Computed values

Task: estimate the RPBE result for an O vacancy near the nitrided SiO2/4H-SiC interface (polar faces) (2.3 Å into the amorphous SiO2 from interface 1, the Si face, (0001), of 4H-SiC against nitrided SiO2, total charge 0, reaction: among the atoms of Si-Si + HF, a step that breaks Si-Si and F-H and forms Si-H, Si-H and Si-F) (remark: one path at one site in one model; not checked against measurements).
Answer: energy of the initial state relative to the neutral site alone and HF in the gas 0.75 eV and energy of the final state relative to the neutral site alone and HF in the gas 1.23 eV